DFT results

SnS, doped with 10^17.5 cm⁻³ N, grown at 400 °C with anion share 1 by VASP (PBEsol) => log₁₀(p/cm⁻³) 19.37, acceptor level measured from the valence-band edge 0.00138 eV, log10 of the number of compensating elementary charges per cm³ 17.5, supersaturation (μ − μ_sat) 0.557 eV
TlGeIO6 (P312) by r²SCAN => calculated E_gap 2.26 eV
potassium chlorosulfate (P2₁/m) by HSE => calculated E_gap 6.21 eV
CsMgPt₅Bi₂(001) slab (Amm2) by r²SCAN+rVV10 => surface energy per unit area 0.21 J m-2
ErClF2 (P42/mnm) by PET-OMat corrected by r²SCAN, by classical dynamics (remark: an upper limit) => log F-ion conductivity (or upper bound) of the defect-free crystal at 800 K -3.64 log₁₀ of S/cm
L12 Zr₃Al by r²SCAN => crystallographic density Dx 5.96 g/cm³, energy relative to the most stable decomposition products -8 meV atom⁻¹, cohesive energy Ec 5.47 eV atom⁻¹, density of states at the Fermi level 0.69 per eV per atom [lab value: density = 5.971 g/cm³ (X-ray density)]
Sr in Ga30In6N36 by HSE06 level and multiphonon plus radiative capture, with detailed balance => temperature of the DLTS peak maximum 416 K
Ag₂ZnTiO₄ (C2/m) by G0W0@r²SCAN => calculated G₀W₀ quasiparticle band gap 2.41 eV